DFT results

chalcopyrite cadmium silicon phosphide, Ge_Si, substituted fraction x = 1/8; r2SCAN-L; substitution energy E_sub 0.5 eV